Simulation summary

compound & space group & method & √⟨u²⟩ per Cartesian component for La at 298 K [Å] & √⟨u²⟩ per Cartesian component for Cu at 298 K [Å] & √⟨u²⟩ per Cartesian component for Mn at 298 K [Å] & √⟨u²⟩ per Cartesian component for Se at 298 K [Å] \\
\hline
LaCuMnSe3 & P21/m & DFT (r2SCAN) & 0.093 & 0.122 & 0.120 & 0.097 \\